glassy InGaZnO₄, O atom (neighbours Ga at 1.88 Å (which has 4 O), Zn at 1.99 Å (4 O), Zn at 2.11 Å (4 O), In at 2.26 Å (5 O); 1.75 Å from the defect) at an O vacancy (charge +2; the missing O was bonded to 1 In and 2 Zn; nearest metals In at 2.2 Å, Zn at 2.4 Å, Zn at 2.5 Å, Ga at 2.7 Å and Ga at 2.8 Å), 1 eV smearing, energy calibration from the experimental ZnO peak position; r2SCAN with half a core hole (remark: not checked against measurements; a learned potential made the glass); maximum cross-section σ_max of the 1st of 3 O K-edge absorption peaks: 1.45 Mb; absolute height of the 2nd of 3 peaks in the oxygen K-edge absorption spectrum: 0.70 Mb; O K-edge absorption cross section at the 3rd of 3 peaks: 0.57 Mb